Simulation summary

crystal  symmetry  theory  free f ion's effective moment at 300 K [μB]
orthorhombic Eu3Rh8B6 (europium rhodium boride)  #69  the free ion's multiplets  7.9
cubic LiGdIrH6 (lithium gadolinium iridium hydride)  #216  the free ion's multiplets  7.9
rhombohedral YbNbN2 (ytterbium niobium nitride)  #166  the free ion's multiplets  4.5
tetragonal YbAg4 intermetallic  #87  the free ion's multiplets  0.00
hexagonal CsTmS2 (cesium thulium sulfide)  #194  the free ion's multiplets  7.6
YbRhH3  Pm-3m  the free ion's multiplets  0.00
GdHfH4  P4/mmm  the free ion's multiplets  7.9
trigonal LiSmSe2 (lithium samarium selenide)  #156  the free ion's multiplets  1.6
monoclinic YbGa4 intermetallic  #12  the free ion's multiplets  0.00